According to DFT-r2SCAN, orthorhombic Zn9Cu2La3 [Immm] has a G-modulus of 29.4 GPa, a modulus of elasticity of 78.0 GPa, a Poisson's ratio of 0.33, a density of 7.17 g/cm³, a K of 74.1 GPa and a universal anisotropy index (5G_V/G_R + K_V/K_R − 6) of 0.48.